First-principles data

## Rb₂SeCl₄Br₂ (I4/mmm, tetragonal)
LDA results
remark: doubtful: it includes the strain energy of another functional's geometry
formation energy per atom: -1.4 eV per atom